Calculated properties

According to rev-vdW-DF2//r2SCAN+rVV10, the reaction W(CO)6 → W(CO)5* + CO on a-SiO₂ (4.1 OH/nm²) (1.45 nm² supercell) (remark: r2SCAN+rVV10 missed its lab check on barriers; one patch of a glass that a learned potential made; the slab has a lower form) has an activation barrier (from the adsorbed state) of 1.36 eV and a transition-state energy (relative to the separated reactants) of 0.71 eV.
At the ωB97M-V//r2SCAN+rVV10 level, the reaction SiMe3(NMe2) → SiMe3* + NMe2* (opening one of the surface's Si-Si bonds; SiMe3(NMe2) = (dimethylamino)trimethylsilane) on Si(100)-(2×1):H with one H per dimer atom (1.18 nm² supercell) (remark: r2SCAN+rVV10 missed its lab check on barriers) shows an activation barrier (from the adsorbed state) of 2.02 eV and a transition-state energy (relative to the separated reactants) of 1.49 eV.